DFT results

Task: estimate the HSE06+D3 result for a sheet of AgInP2Se6 in P-31c (1 layer).
Answer: ionization potential 6.03 eV

Q: What does GGA-PBEsol give for InGeI3(110) in Cmcm, #63 (12.4 Å thick film)?
A: The ionization potential is 5.51 eV.

Q: What does HISS give for Ba2CrO3F(100) in P4/nmm, #129 (3.9 Å thick film)?
A: The ionization potential is 4.46 eV.

Q: What does HSE06+D3(BJ) give for a sheet of ScSiSe3 in R-3 (2 layers)?
A: The ionization potential is 6.75 eV.

Task: estimate the vdW-DF2 result for the (100) surface of In4GaP5 in I-4m2 (6.1 Å film).
Answer: ionization potential 5.49 eV

Task: estimate the HISS result for YInV2O8(100) in I-4m2, #119 (10.5 Å thick film).
Answer: ionization potential 9.07 eV

Task: estimate the HSE result for Fe2GeO5(001) in Cmcm, #63 (9.4 Å thick film).
Answer: ionization potential 7.86 eV

Q: What does r²SCAN give for Rb2TeO2F4(110) in C2/m, #12 (15.6 Å thick film)?
A: The ionization potential is 5.95 eV.

Task: estimate the LDA result for the (11-20) surface of GaBNP in P3m1 (9.5 Å film).
Answer: ionization potential 5.30 eV

Q: What does TASK give for GaAlAsSb(100) in Pmm2, #25 (18.8 Å thick film)?
A: The ionization potential is 4.90 eV.

Q: What does LDA give for the (100) surface of Sn4GeSe5 in I4 (13.9 Å film)?
A: The ionization potential is 4.55 eV.

Task: estimate the MS-B86bl result for Pb3SSeTe(100) in C2/m, #12 (19.5 Å thick film).
Answer: ionization potential 4.32 eV